Computed values

* Hg2Ca3P4 [#12]: HSE06 E_f -0.75 eV atom⁻¹
* TiZr5HfSc [#38]: r²SCAN E_f 0.01 eV atom⁻¹
* lead dioxide (PbO2) [#87]: vdW-DF (remark: doubtful: it includes the strain energy of another functional's geometry) E_f -0.69 eV atom⁻¹; vs expt.: PbO2 (rutile, P42/mnm): formation enthalpy = -277 kJ/mol (298 K)
* ScGe2Sb3Te8 [#8], sheet, layer count 1: r²SCAN (remark: doubtful: it includes the strain energy of another functional's geometry) E_f -0.13 eV atom⁻¹
* BaSb2O4 [#12]: MS0 (remark: doubtful: it includes the strain energy of another functional's geometry) E_f -1.98 eV atom⁻¹
* BiTe2Cl4 [#2]: PET-OMat-S (machine-learned potential) (remark: doubtful: it includes the strain energy of another functional's geometry) E_f -0.82 eV atom⁻¹
* V4TiTaHf2Ge4 [#38]: PBEsol E_f -0.60 eV atom⁻¹
* Cu3Ni4Co [#156]: PBEsol E_f 0.04 eV atom⁻¹